{"compound": "beryllium fluoride (10-10) on potassium iodide (110)", "method": "r2SCAN+rVV10", "work of separation [J/m2]": 0.532, "d_min (film–substrate) [Å]": 2.46, "interface dipole potential step ΔV [eV]": 1.40}